Simulation summary

Calculations on gaseous GaMe2(NH3) (name: amminedimethylgallium) with ωB97M-V//ωB97X-D3(BJ) yield a Ga 4p weight in the hole orbital created by vertical ionization of 45 %, a Ga 4s weight in the hole orbital created by vertical ionization of 22 %, a C 2p weight in the hole orbital created by vertical ionization of 13 %, a H 1s weight in the hole orbital created by vertical ionization of 7 %, a share of the vertical-ionization hole orbital not accounted for by the isolated atoms' occupied shells of 8 % and a r_rms of the orbital vacated on vertical ionisation of 1.9 Å.
Calculations on gaseous Ga(SiH3)2 (name: bis(silyl)gallium) with ωB97M-V//ωB97X-D3(BJ) yield a Ga 4p weight in the hole orbital created by vertical ionization of 52 %, a Ga 4s weight in the hole orbital created by vertical ionization of 14 %, a Si 3p weight in the hole orbital created by vertical ionization of 13 %, a H 1s weight in the hole orbital created by vertical ionization of 9 %, a share of the vertical-ionization hole orbital not accounted for by the isolated atoms' occupied shells of 10 % and a r_rms of the orbital vacated on vertical ionisation of 2.1 Å.
With ωB97M-V//ωB97X-D3(BJ), we obtain for gaseous GaMe(iBu) (name: isobutyl(methyl)gallium) a Ga 4p weight in the hole orbital created by vertical ionization of 39 %, a Ga 4s weight in the hole orbital created by vertical ionization of 22 %, a C 2p weight in the hole orbital created by vertical ionization of 21 %, a H 1s weight in the hole orbital created by vertical ionization of 6 %, a share of the vertical-ionization hole orbital not accounted for by the isolated atoms' occupied shells of 8 % and a r_rms of the orbital vacated on vertical ionisation of 1.9 Å.
Calculations on gaseous GaH(OH) (name: hydrido(hydroxo)gallium) with ωB97M-V//ωB97X-D3(BJ) yield a Ga 4p weight in the hole orbital created by vertical ionization of 34 %, a Ga 4s weight in the hole orbital created by vertical ionization of 30 %, a H 1s weight in the hole orbital created by vertical ionization of 16 %, an O 2p weight in the hole orbital created by vertical ionization of 13 %, a share of the vertical-ionization hole orbital not accounted for by the isolated atoms' occupied shells of 7 % and a r_rms of the orbital vacated on vertical ionisation of 1.7 Å.
Calculations on gaseous Ga(OH2) (name: aquagallium) with ωB97M-V//ωB97X-D3(BJ) yield a Ga 4p weight in the hole orbital created by vertical ionization of 94 %, a share of the vertical-ionization hole orbital not accounted for by the isolated atoms' occupied shells of 6 % and a r_rms of the orbital vacated on vertical ionisation of 2.0 Å.
Calculations on gaseous GaH2(NH3) (name: amminedihydridogallium) with ωB97M-V//ωB97X-D3(BJ) yield a Ga 4p weight in the hole orbital created by vertical ionization of 59 %, a Ga 4s weight in the hole orbital created by vertical ionization of 19 %, a H 1s weight in the hole orbital created by vertical ionization of 14 %, a share of the vertical-ionization hole orbital not accounted for by the isolated atoms' occupied shells of 7 % and a r_rms of the orbital vacated on vertical ionisation of 1.8 Å.
Calculations on gaseous GaH(PH3) (name: hydrido(phosphine)gallium) with ωB97M-V//ωB97X-D3(BJ) yield a Ga 4p weight in the hole orbital created by vertical ionization of 35 %, a H 1s weight in the hole orbital created by vertical ionization of 30 %, a Ga 4s weight in the hole orbital created by vertical ionization of 30 %, a share of the vertical-ionization hole orbital not accounted for by the isolated atoms' occupied shells of 4 % and a r_rms of the orbital vacated on vertical ionisation of 1.8 Å.
Calculations on gaseous GaH(NH3) (name: amminehydridogallium) with ωB97M-V//ωB97X-D3(BJ) yield a Ga 4p weight in the hole orbital created by vertical ionization of 38 %, a Ga 4s weight in the hole orbital created by vertical ionization of 29 %, a H 1s weight in the hole orbital created by vertical ionization of 28 %, a share of the vertical-ionization hole orbital not accounted for by the isolated atoms' occupied shells of 4 % and a r_rms of the orbital vacated on vertical ionisation of 1.8 Å.
With ωB97M-V//ωB97X-D3(BJ), we obtain for gaseous GaH2(AsH3) (name: (arsine)dihydridogallium) a Ga 4p weight in the hole orbital created by vertical ionization of 56 %, a Ga 4s weight in the hole orbital created by vertical ionization of 16 %, a H 1s weight in the hole orbital created by vertical ionization of 16 %, a share of the vertical-ionization hole orbital not accounted for by the isolated atoms' occupied shells of 8 % and a r_rms of the orbital vacated on vertical ionisation of 1.9 Å.